Simulation summary

ordered Sr0.75Ca0.25S(110) surface [#123], t_film = 8.8 Å | hybrid DFT (HSE06) | nearest-neighbor distance averaged over all atoms 2.907 angstrom | slab thickness between the outermost nuclei 6.038 angstrom | separation of the closest pair of atoms 2.772 angstrom
InGaPAs(010) surface [#25], t_film = 6.1 Å | hybrid DFT (HSE06) | nearest-neighbor distance averaged over all atoms 2.477 angstrom | slab thickness between the outermost nuclei 4.570 angstrom | separation of the closest pair of atoms 2.370 angstrom
SrZn2P2(101) surface [#139], t_film = 11.2 Å | hybrid DFT (HSE06) | nearest-neighbor distance averaged over all atoms 2.550 angstrom | slab thickness between the outermost nuclei 10.26 angstrom | separation of the closest pair of atoms 2.319 angstrom
TiNb2Si6 [C222], (001) surface, 19.7 Å film | DFT (r2SCAN) | nearest-neighbor distance averaged over all atoms 2.562 angstrom | slab thickness between the outermost nuclei 17.51 angstrom | separation of the closest pair of atoms 2.544 angstrom
Ta2WMn [P4/mmm], (110) surface, 11.0 Å film | DFT (PBEsol) | nearest-neighbor distance averaged over all atoms 2.626 angstrom | slab thickness between the outermost nuclei 8.843 angstrom | separation of the closest pair of atoms 2.498 angstrom
Ti6Ga2As [P-62m], (10-10) surface, 6.0 Å film | DFT (r2SCAN) | nearest-neighbor distance averaged over all atoms 2.615 angstrom | slab thickness between the outermost nuclei 4.462 angstrom | separation of the closest pair of atoms 2.555 angstrom
Fe3Co2Ni2(11-20) surface [#160], t_film = 6.2 Å | DFT (r2SCAN) | nearest-neighbor distance averaged over all atoms 2.373 angstrom | slab thickness between the outermost nuclei 5.162 angstrom | separation of the closest pair of atoms 2.269 angstrom
CaCuSn(100) surface [#129], t_film = 4.4 Å | DFT (r2SCAN) | nearest-neighbor distance averaged over all atoms 2.651 angstrom | slab thickness between the outermost nuclei 2.465 angstrom | separation of the closest pair of atoms 2.568 angstrom
NbReS4 [P-1], sheet, 1 layer | r²SCAN+D3(BJ) | nearest-neighbor distance averaged over all atoms 2.401 angstrom | thickness between the outermost atoms 3.520 angstrom | a 6.552 angstrom | lattice parameter b 11.36 angstrom
Co2PtNi2Al5(110) surface [#123], t_film = 8.0 Å | DFT (r2SCAN) | nearest-neighbor distance averaged over all atoms 2.431 angstrom | slab thickness between the outermost nuclei 6.486 angstrom | separation of the closest pair of atoms 2.348 angstrom
Nb5VW4(101) surface [#123], t_film = 6.3 Å | DFT (r2SCAN) | nearest-neighbor distance averaged over all atoms 2.628 angstrom | slab thickness between the outermost nuclei 5.251 angstrom | separation of the closest pair of atoms 2.512 angstrom
CrBr2 [P42/mnm], (001) surface, 3.7 Å film | DFT (r2SCAN) | nearest-neighbor distance averaged over all atoms 2.531 angstrom | slab thickness between the outermost nuclei 1.591 angstrom | separation of the closest pair of atoms 2.531 angstrom
ordered Ba0.75Sr0.25(100) surface [#12], t_film = 12.2 Å | DFT (r2SCAN) | nearest-neighbor distance averaged over all atoms 4.433 angstrom | slab thickness between the outermost nuclei 9.694 angstrom | separation of the closest pair of atoms 4.365 angstrom
iron monoaluminide (FeAl) [#74], (001)-oriented surface, t_film = 12.3 Å | DFT (r2SCAN) | nearest-neighbor distance averaged over all atoms 2.470 angstrom | slab thickness between the outermost nuclei 10.40 angstrom | separation of the closest pair of atoms 2.377 angstrom
HgZnSSe(010) surface [#6], t_film = 10.1 Å | hybrid DFT (HSE06) | nearest-neighbor distance averaged over all atoms 2.402 angstrom | slab thickness between the outermost nuclei 8.411 angstrom | separation of the closest pair of atoms 2.269 angstrom
stannous bromide (SnBr2) [#164], two-dimensional structure, layer count 1 | r²SCAN+rVV10 | nearest-neighbor distance averaged over all atoms 2.997 angstrom | thickness between the outermost atoms 3.375 angstrom | a 4.291 angstrom
SrHg2In2(100) surface [#139], t_film = 6.9 Å | DFT (r2SCAN) | nearest-neighbor distance averaged over all atoms 3.017 angstrom | slab thickness between the outermost nuclei 5.104 angstrom | separation of the closest pair of atoms 2.858 angstrom
copper aluminium diselenide (CuAlSe2) [#160], (11-20)-oriented surface, t_film = 7.9 Å | DFT (r2SCAN) | nearest-neighbor distance averaged over all atoms 2.350 angstrom | slab thickness between the outermost nuclei 6.946 angstrom | separation of the closest pair of atoms 2.291 angstrom
RuPdZnGa(110) surface [#216], t_film = 6.4 Å | DFT (r2SCAN) | nearest-neighbor distance averaged over all atoms 2.565 angstrom | slab thickness between the outermost nuclei 4.482 angstrom | separation of the closest pair of atoms 2.520 angstrom
Sn2HgBi2(100) surface [#127], t_film = 4.3 Å | DFT (PBEsol) | nearest-neighbor distance averaged over all atoms 3.123 angstrom | slab thickness between the outermost nuclei 2.647 angstrom | separation of the closest pair of atoms 3.067 angstrom
NiIn2 [Fddd], (010) surface, 7.0 Å film | DFT (r2SCAN) | nearest-neighbor distance averaged over all atoms 2.598 angstrom | slab thickness between the outermost nuclei 6.271 angstrom | separation of the closest pair of atoms 2.522 angstrom
Ti6RhCu(100) surface [#139], t_film = 6.4 Å | DFT (r2SCAN) | nearest-neighbor distance averaged over all atoms 2.609 angstrom | slab thickness between the outermost nuclei 4.394 angstrom | separation of the closest pair of atoms 2.520 angstrom
AuAl2, (311) film, about 13 Å thick, with In for the outermost Al | DFT (PBEsol) | nearest-neighbor distance averaged over all atoms 2.588 angstrom | thickness between the outermost atoms 12.44 angstrom | separation between a replacement atom and the closest atom in the rest of the thin film 2.743 angstrom
AuAg4, (110)-oriented slab, film thickness ~9 Å, {210}-oriented with respect to the parent cubic axes, Pd in place of the outermost Ag | DFT (PBEsol) | nearest-neighbor distance averaged over all atoms 2.723 angstrom | thickness between the outermost atoms 7.584 angstrom | separation between a replacement atom and the closest atom in the rest of the thin film 2.654 angstrom
PdNi2Al3(101) surface [#123], t_film = 5.5 Å | DFT (r2SCAN) | nearest-neighbor distance averaged over all atoms 2.423 angstrom | slab thickness between the outermost nuclei 4.615 angstrom | separation of the closest pair of atoms 2.364 angstrom
Fr2SnI4(100) surface [#139], t_film = 12.3 Å | hybrid DFT (HSE06) | nearest-neighbor distance averaged over all atoms 3.314 angstrom | slab thickness between the outermost nuclei 9.570 angstrom | separation of the closest pair of atoms 2.951 angstrom
Hf6Zn7(10-11) surface [#166], t_film = 8.8 Å | DFT (r2SCAN) | nearest-neighbor distance averaged over all atoms 2.700 angstrom | slab thickness between the outermost nuclei 8.120 angstrom | separation of the closest pair of atoms 2.541 angstrom
Mg2BiN(11-20) surface [#166], t_film = 9.9 Å | DFT (r2SCAN) | nearest-neighbor distance averaged over all atoms 2.313 angstrom | slab thickness between the outermost nuclei 8.542 angstrom | separation of the closest pair of atoms 1.988 angstrom
TaCo6Al5 [Cmmm], (010) surface, 6.1 Å film | DFT (PBEsol) | nearest-neighbor distance averaged over all atoms 2.444 angstrom | slab thickness between the outermost nuclei 4.235 angstrom | separation of the closest pair of atoms 2.399 angstrom
ordered Bi2Se0.5Te2.5(010) surface [#12], t_film = 6.5 Å | DFT (PBEsol) | nearest-neighbor distance averaged over all atoms 2.895 angstrom | slab thickness between the outermost nuclei 6.282 angstrom | separation of the closest pair of atoms 2.795 angstrom
Cs2Po5(001) surface [#12], t_film = 15.9 Å | DFT (r2SCAN) | nearest-neighbor distance averaged over all atoms 3.316 angstrom | slab thickness between the outermost nuclei 14.23 angstrom | separation of the closest pair of atoms 3.034 angstrom
RhCu4Al5, (110)-oriented slab, film thickness ~9 Å, {310}-oriented with respect to the parent cubic axes, Ni in place of the outermost Cu | DFT (PBEsol) | nearest-neighbor distance averaged over all atoms 2.477 angstrom | thickness between the outermost atoms 8.255 angstrom | separation between a replacement atom and the closest atom in the rest of the thin film 2.356 angstrom